| compound | case | theory | remark | Et − Ev (+1/-1), In0.5Ga0.5As [eV] |
|---|---|---|---|---|
| a regular As-As bond with added N near the interface of Al2O3 on As-terminated In0.5Ga0.5As(001) | 1.2 Å into the In0.5Ga0.5As from interface 1, the upper As-terminated (001) face of In0.5Ga0.5As against Al2O3 | HSE06 | one site in one model; includes a wider rearrangement of the stack; this method missed its lab check | 0.19 |